Computed values

crystal; case; functional; remark; surface energy γ (mean of both faces, relative to the crystal and free H2O at 0 K) [J/m2]; adsorption energy per H2O relative to the bare film (negative if favorable) [eV]
freestanding AlN thin film with (10-10) orientation and 6 cation layers derived from the wurtzite structure (P63mc); 2×1 lateral supercell (A = 31 Å²), top and bottom surfaces each carrying 3 H2O; r2SCAN on r2SCAN+rVV10 geometries; the same calculation in r2SCAN+rVV10 missed its lab check; -1.75; -2.690